With G₀W₀@HSE06, we obtain for silver manganese fluoride (AgMnF₃) in R-3c (start: HSE06) a HSE06+G0W0 band gap of 4.81 eV, a minimum spin-conserving direct band gap (HSE06+G0W0) of 4.89 eV, an energy separation between spin-up and spin-down conduction band minima from one-shot GW on HSE06 of 0.00 eV and an energy separation between spin-up and spin-down valence band maxima from one-shot GW on HSE06 of 0.00 eV.
Measurements on MnO (Fm-3m) find a band gap of 3.6 eV (298 K). With G₀W₀@HSE06, we obtain for manganese oxide (MnO) in P-6m2 (start: HSE06) a HSE06+G0W0 band gap of 3.64 eV, a minimum spin-conserving direct band gap (HSE06+G0W0) of 3.73 eV, an energy separation between spin-up and spin-down conduction band minima from one-shot GW on HSE06 of 0.00 eV and an energy separation between spin-up and spin-down valence band maxima from one-shot GW on HSE06 of 0.00 eV.